First-principles data

| compound | space group | method | DOS(E_F) [per eV per atom] |
|---|---|---|---|
| Ag3Ni3PdO8 | C2/m | r2SCAN+U | 0.15 |
| orthorhombic Ga5Ru6Sb | Immm, #71 | r2SCAN | 0.66 |
| trigonal SnInPd4Ba2 | P-3m1, #164 | r2SCAN | 0.46 |
| orthorhombic Ga2FeTi8 | Immm, #71 | r2SCAN | 0.61 |
| SrNiRhGe2 | P4/nmm | r2SCAN | 0.41 |
| FeTiIrO6 | P-31c | r2SCAN+U | 0.31 |
| Hf4Bi2SbAs | P-3m1 | r2SCAN | 0.28 |
| tetragonal RhSc2Si2 | P4/mbm, #127 | r2SCAN | 0.57 |
| ErCo3Si2 | Imma | r2SCAN | 0.28 |
| O3-TiLiS2 | - | r2SCAN | 0.24 |
| orthorhombic Ga3ZnPt2 | Pmc2_1, #26 | r2SCAN | 0.19 |
| monoclinic In3Pd2Sr | C2/m, #12 | r2SCAN | 0.41 |
| trigonal YSb4Te7 | P-3m1, #164 | r2SCAN+rVV10 | 0.36 |
| tetragonal RhNiSc6 | I4/mmm, #139 | r2SCAN | 0.75 |
| tetragonal PdCo2La2P4 | P-4m2, #115 | r2SCAN | 0.34 |
| trigonal IrPtAgO6 | P-31c, #163 | r2SCAN | 0.34 |
| monoclinic NbS | Cm, #8 | r2SCAN | 0.18 |
| Ba2TbReO6 | Fm-3m | r2SCAN | 0.41 |
| hexagonal Fe6Sc2Ge3 | P-62m, #189 | r2SCAN | 0.58 |
| monoclinic Ga2PdCa8 | C2/m, #12 | r2SCAN | 0.72 |
| Hf3Ti7Ga3Sb3 | P-62m | r2SCAN | 0.52 |
| orthorhombic Au3SrBa | Cmcm, #63 | r2SCAN | 0.41 |
| Zr2MnNi3 | P63/mmc | r2SCAN | 0.89 |
| La2CrPd3As4 | P-4m2 | r2SCAN | 0.35 |